Relaxed structures from a DFT study of the reaction O-H* + O-In(acac)2* → (O)2In(acac)* + Hacac (later ligand exchange; following O-H* + In(acac)3 → O-In(acac)2* + Hacac; the grafted In is bonded to one O and one OH of the surface) on hydroxylated bixbyite In2O3(111), with 3.4 bridging OH per nm²

They can include metastable forms and reference structures, such as a clean host or a free molecule. Learned potentials proposed many of the starting structures, and made any amorphous part.

A slab (C5H17In49O80), relaxed in r2SCAN+rVV10 with the first 49 atoms held:
151
Lattice="14.3236 0 0 -7.1618 12.4046 0 0 0 27.5" pbc="T T F"
H 4.276 0.312 6.001
H 11.913 3.546 6
H 5.291 8.563 6
H 0.086 6.326 6.257
H -1.729 9.163 6.256
H 1.632 9.319 6.257
O 4.125 0.157 6.938
O 12.12 3.493 6.937
O 5.232 8.755 6.94
O -0.043 6.332 7.211
O 1.694 9.202 7.21
O -1.659 9.272 7.21
O 3.449 5.996 7.621
O -3.697 6.417 7.621
O 0.241 12.394 7.621
O 8.838 3.029 7.812
O 5.363 3.233 7.812
O 7.277 6.14 7.812
O 10.528 0.131 7.859
O 2.008 3.218 7.858
O 8.942 9.053 7.859
In -1.904 5.331 8.169
In 3.492 8.091 8.17
In -1.595 11.385 8.169
In 3.666 1.933 8.328
In 7.031 1.986 8.265
In 10.812 2.209 8.328
In 9.084 5.096 8.264
In 5.364 5.319 8.264
In 7 8.26 8.328
In -0.003 8.269 8.389
In 1.7 5.216 8.525
In -3.497 8.32 8.525
In 1.79 11.269 8.525
In 0.347 2.245 8.673
In -5.394 10.978 8.673
In 5.04 11.583 8.672
O 1.87 0.644 8.817
O 12.826 1.298 8.816
O 6.782 10.46 8.818
O -0.257 4.351 9.133
O 3.517 10.007 9.134
O -3.268 10.448 9.133
O 5.279 0.783 9.196
O 11.002 4.181 9.196
O 5.197 7.437 9.195
O -1.653 7.294 9.305
O 1.667 7.327 9.305
O -0.021 10.185 9.306
O 7.334 2.218 10.345
O 5.451 4.936 10.331
O 8.728 5.181 10.349
O 10.537 1.836 10.546
O 3.488 2.354 10.516
O 7.445 8.189 10.514
O 1.945 4.889 10.681
O -3.903 8.284 10.701
O 1.957 11.65 10.717
O 0.312 2.034 10.831
O -5.552 11.138 10.831
O 5.243 11.65 10.832
In 2.077 0.868 11.149
In 12.554 1.374 11.104
In 6.871 10.162 11.132
In 5.396 1.303 11.192
In 10.503 4.039 11.219
In 5.56 7.067 11.214
In 0.006 4.152 11.307
In -3.584 10.343 11.324
In 3.573 10.327 11.313
In 7.165 4.109 11.373
In 0.262 10.482 11.44
In 3.812 4.223 11.472
In 1.78 6.928 11.453
In 8.901 6.983 11.48
In -2.066 7.394 11.462
In 8.781 1.177 11.556
O -0.295 6.272 11.762
O 1.856 9.038 11.785
O -1.593 9.548 11.802
O -1.921 3.409 11.933
O 5.152 9.028 11.944
O -3.245 12.382 11.961
O 6.881 0.061 12.103
O 10.824 5.929 12.14
O 3.754 6.418 12.131
O 5.601 3.035 12.39
O 8.898 3.228 12.412
O 6.999 6.011 12.376
O 12.709 0.982 13.189
O 7.185 10.419 13.194
O 1.683 0.991 13.264
O 0.298 3.996 13.461
O 3.314 4.068 13.475
O 9.009 7.494 13.483
O -3.883 10.204 13.506
O 3.566 10.68 13.505
O 9.098 0.692 13.716
O 1.483 6.995 13.796
O -1.866 7.628 13.794
In -0.35 6.044 13.948
In 2.094 9.079 13.948
O 0.369 10.26 13.939
In -1.791 9.683 13.984
In -1.614 3.07 14.121
In 5.368 9.483 14.149
In -7.127 12.368 14.074
In 7.113 0.078 14.218
In -3.776 12.319 14.161
In 11.09 0.2 14.343
In 3.492 6.062 14.328
In 10.644 6.35 14.342
In 7.28 6.299 14.449
In 1.865 2.931 14.502
In 8.974 2.93 14.501
In 5.183 3.185 14.458
In 8.734 9.327 14.494
O -2.005 5.065 14.766
O 3.781 8.155 14.764
O -1.86 11.615 14.796
O 7.017 2.129 14.89
O 8.947 5.026 14.886
O 5.462 5.247 14.898
O 3.655 1.83 15.045
O 10.935 2.246 14.967
O 6.889 8.296 15.044
O 0.014 1.98 15.296
O 5.572 11.469 15.307
O -5.765 11.305 15.435
O 2.188 4.81 15.694
O -4.087 8.101 15.7
H -0.108 1.705 16.252
H 2.283 4.819 16.65
H -4.249 7.944 16.635
H 4.749 7.462 16.867
In 7.02 11.26 16.939
O -0.337 0.775 17.611
O 5.797 9.654 17.584
C 5.26 7.389 17.83
H 5.721 6.41 17.942
C 6.249 8.507 17.919
H 0.26 0.954 18.343
C 7.546 8.255 18.393
O -5.908 10.47 18.366
H 7.786 7.232 18.649
H 4.508 7.525 18.613
H -3.67 9.181 18.634
C 8.525 9.225 18.629
C -4.494 8.825 19.257
H -4.412 7.75 19.41
H -4.396 9.33 20.22

A slab (C5H17In49O80), relaxed in r2SCAN+rVV10 with the first 49 atoms held:
151
Lattice="14.3236 0 0 -7.1618 12.4046 0 0 0 27.5" pbc="T T F"
H 4.276 0.312 6.001
H 11.913 3.546 6
H 5.291 8.563 6
H 0.086 6.326 6.257
H -1.729 9.163 6.256
H 1.632 9.319 6.257
O 4.125 0.157 6.938
O 12.12 3.493 6.937
O 5.232 8.755 6.94
O -0.043 6.332 7.211
O 1.694 9.202 7.21
O -1.659 9.272 7.21
O 3.449 5.996 7.622
O -3.696 6.416 7.621
O 0.241 12.394 7.621
O 8.838 3.029 7.812
O 5.363 3.233 7.812
O 7.277 6.14 7.812
O 10.528 0.13 7.859
O 2.008 3.218 7.858
O 8.942 9.052 7.859
In -1.904 5.331 8.169
In 3.492 8.091 8.17
In -1.595 11.385 8.169
In 3.666 1.933 8.328
In 7.031 1.986 8.265
In 10.812 2.209 8.328
In 9.084 5.096 8.264
In 5.364 5.319 8.264
In 7 8.26 8.328
In -0.003 8.269 8.389
In 1.7 5.216 8.525
In -3.497 8.32 8.525
In 1.79 11.269 8.525
In 0.347 2.245 8.673
In -5.394 10.978 8.673
In 5.04 11.583 8.672
O 1.87 0.644 8.817
O 12.826 1.298 8.816
O 6.782 10.46 8.818
O -0.257 4.351 9.133
O 3.517 10.007 9.134
O -3.268 10.448 9.133
O 5.279 0.783 9.196
O 11.002 4.181 9.196
O 5.198 7.437 9.195
O -1.653 7.294 9.305
O 1.667 7.327 9.305
O -0.021 10.185 9.306
O 7.321 2.223 10.344
O 5.433 4.94 10.334
O 8.72 5.184 10.342
O 10.523 1.84 10.541
O 3.486 2.359 10.514
O 7.445 8.195 10.517
O 1.943 4.889 10.685
O -3.901 8.274 10.692
O 1.966 11.651 10.726
O 0.303 2.029 10.832
O -5.55 11.142 10.831
O 5.257 11.641 10.829
In 2.072 0.876 11.138
In 12.534 1.368 11.111
In 6.883 10.163 11.145
In 5.394 1.313 11.187
In 10.497 4.035 11.216
In 5.551 7.078 11.219
In 0.008 4.149 11.306
In -3.575 10.335 11.31
In 3.589 10.338 11.334
In 7.146 4.12 11.363
In 0.274 10.48 11.443
In 3.801 4.223 11.493
In 1.783 6.931 11.455
In 8.901 6.979 11.47
In -2.062 7.387 11.462
In 8.771 1.182 11.554
O -0.284 6.267 11.773
O 1.878 9.04 11.794
O -1.579 9.54 11.783
O -1.916 3.414 11.914
O 5.176 9.043 11.977
O -3.251 12.389 11.952
O 6.867 0.058 12.094
O 10.828 5.919 12.135
O 3.751 6.417 12.142
O 5.581 3.042 12.397
O 8.869 3.246 12.389
O 6.987 6.018 12.375
O 12.614 0.948 13.179
O 7.244 10.429 13.224
O 1.676 1.022 13.257
O 0.287 3.98 13.478
O 3.278 4.056 13.499
O 9.02 7.475 13.471
O -3.86 10.174 13.457
O 3.586 10.685 13.547
O 9.057 0.716 13.705
O 1.488 6.999 13.816
O -1.863 7.625 13.781
O 0.374 10.26 13.924
In -0.344 6.046 13.961
In 2.113 9.087 13.958
In -1.782 9.678 13.964
In -7.143 12.396 14.026
In -1.625 3.067 14.094
In -3.744 12.333 14.117
In 7.102 0.085 14.211
In 5.394 9.502 14.193
In 3.478 6.066 14.345
In 10.649 6.337 14.334
In 10.991 0.214 14.433
In 7.255 6.311 14.45
In 1.806 2.905 14.531
In 8.912 2.981 14.472
In 5.142 3.194 14.463
In 8.761 9.302 14.46
O -1.993 5.079 14.782
O 3.798 8.159 14.773
O -1.859 11.612 14.797
O 6.977 2.142 14.892
O 10.875 2.385 14.875
O 8.918 5.059 14.899
O 5.439 5.252 14.897
O 3.62 1.827 15.094
O 6.924 8.311 15.05
O -5.439 11.389 15.305
O 5.698 11.507 15.307
O -0.179 1.846 15.352
O 2.131 4.778 15.711
O -4.069 8.128 15.681
H -5.637 11.583 16.239
H -4.197 7.998 16.625
O 10.968 0.356 16.676
H 2.204 4.778 16.669
In 13.073 0.632 16.76
H 10.562 1.219 16.835
H 3.236 0.93 17.234
O 0.609 -0.001 17.665
C 2.838 0.559 18.192
C 1.375 0.861 18.236
H -4.156 11.887 18.229
O 12.923 1.936 18.42
C 0.941 2.044 18.845
C -0.377 2.508 18.929
H -1.003 4.529 18.931
H 3.386 1.052 18.992
H 1.703 2.652 19.313
C -0.668 3.784 19.657
H 0.195 4.167 20.197
H -1.496 3.621 20.348

A slab (C5H17In49O80), relaxed in r2SCAN+rVV10 with the first 49 atoms held:
151
Lattice="14.3236 0 0 -7.1618 12.4046 0 0 0 27.5" pbc="T T F"
H 4.276 0.312 6.001
H 11.913 3.546 6
H 5.291 8.563 6
H 0.086 6.326 6.257
H -1.729 9.163 6.256
H 1.632 9.319 6.257
O 4.125 0.157 6.938
O 12.12 3.493 6.937
O 5.232 8.755 6.94
O -0.043 6.332 7.211
O 1.694 9.202 7.21
O -1.659 9.272 7.21
O 3.449 5.996 7.622
O -3.696 6.416 7.621
O 0.241 12.394 7.621
O 8.838 3.029 7.812
O 5.363 3.233 7.812
O 7.277 6.14 7.812
O 10.528 0.13 7.859
O 2.008 3.218 7.858
O 8.942 9.052 7.859
In -1.904 5.331 8.169
In 3.492 8.091 8.17
In -1.595 11.385 8.169
In 3.666 1.933 8.328
In 7.031 1.986 8.265
In 10.812 2.209 8.328
In 9.084 5.096 8.264
In 5.364 5.319 8.264
In 7 8.26 8.328
In -0.003 8.269 8.389
In 1.7 5.216 8.525
In -3.497 8.32 8.525
In 1.79 11.269 8.525
In 0.347 2.245 8.673
In -5.394 10.978 8.673
In 5.04 11.583 8.672
O 1.87 0.644 8.817
O 12.826 1.298 8.816
O 6.782 10.46 8.818
O -0.257 4.351 9.133
O 3.517 10.007 9.134
O -3.268 10.448 9.133
O 5.279 0.783 9.196
O 11.002 4.181 9.196
O 5.198 7.437 9.195
O -1.653 7.294 9.305
O 1.667 7.327 9.305
O -0.021 10.185 9.306
O 7.321 2.222 10.344
O 5.432 4.94 10.334
O 8.72 5.184 10.342
O 10.523 1.84 10.541
O 3.486 2.359 10.514
O 7.445 8.194 10.517
O 1.943 4.889 10.685
O -3.901 8.274 10.692
O 1.966 11.651 10.726
O 0.303 2.029 10.831
O -5.55 11.142 10.831
O 5.257 11.641 10.83
In 2.072 0.876 11.137
In 12.535 1.368 11.111
In 6.883 10.162 11.144
In 5.395 1.312 11.187
In 10.497 4.034 11.215
In 5.551 7.077 11.219
In 0.008 4.149 11.306
In -3.575 10.334 11.31
In 3.589 10.338 11.335
In 7.146 4.12 11.363
In 0.274 10.479 11.442
In 3.801 4.223 11.493
In 1.783 6.931 11.455
In 8.901 6.978 11.47
In -2.062 7.387 11.461
In 8.771 1.181 11.555
O -0.284 6.267 11.773
O 1.878 9.04 11.795
O -1.578 9.54 11.783
O -1.916 3.414 11.913
O 5.176 9.042 11.975
O -3.25 12.389 11.951
O 6.868 0.058 12.095
O 10.828 5.919 12.135
O 3.75 6.416 12.143
O 5.58 3.042 12.397
O 8.869 3.246 12.39
O 6.987 6.018 12.375
O 12.615 0.95 13.18
O 7.243 10.427 13.223
O 1.676 1.021 13.256
O 0.286 3.981 13.478
O 3.277 4.055 13.499
O 9.02 7.474 13.471
O -3.86 10.173 13.455
O 3.588 10.686 13.549
O 9.058 0.715 13.707
O 1.488 6.998 13.817
O -1.864 7.625 13.782
O 0.374 10.26 13.927
In -0.345 6.046 13.962
In 2.113 9.087 13.96
In -1.782 9.678 13.964
In -7.142 12.394 14.024
In -1.625 3.068 14.093
In -3.743 12.332 14.115
In 7.103 0.084 14.212
In 5.395 9.5 14.192
In 3.477 6.064 14.345
In 10.649 6.336 14.333
In 10.994 0.215 14.437
In 7.255 6.311 14.45
In 1.804 2.904 14.533
In 8.912 2.98 14.473
In 5.142 3.192 14.463
In 8.762 9.301 14.46
O -1.994 5.079 14.782
O 3.798 8.158 14.772
O -1.859 11.612 14.797
O 6.977 2.142 14.892
O 10.876 2.386 14.874
O 8.918 5.059 14.898
O 5.438 5.251 14.897
O 6.924 8.31 15.05
O 3.62 1.826 15.094
O -5.439 11.388 15.302
O 5.701 11.509 15.308
O -0.174 1.847 15.352
O 2.128 4.776 15.713
O -4.07 8.131 15.682
H -5.641 11.581 16.236
H -4.204 8.003 16.625
O 10.977 0.362 16.681
H 2.218 4.766 16.67
In 13.083 0.632 16.762
H 10.57 1.224 16.841
H 3.254 0.916 17.214
O -6.541 12.394 17.659
C 2.857 0.539 18.17
C 1.396 0.849 18.222
H -4.143 11.866 18.199
O 12.949 1.931 18.428
C 0.971 2.035 18.829
C -0.345 2.502 18.925
H 3.409 1.023 18.973
H -1.043 4.5 18.959
H 1.739 2.642 19.289
C -0.628 3.775 19.663
H 0.257 4.191 20.137
H -1.397 3.587 20.413
